Sc₂SiS, (11-20) film, film thickness ~7 Å, {110}-oriented with respect to the parent cubic axes, Y in place of the outermost Sc
functional: r²SCAN
remark: doubtful
density of states within about 0.2 eV of the Fermi level: 0.351 states/eV per atom

ordered Ba₀.₅Sr₀.₅Au₂ (P6/mmm, no. 191), (112̄0) face, 4.8 Å thick film
functional: PBEsol
density of states within about 0.2 eV of the Fermi level: 0.333 states/eV per atom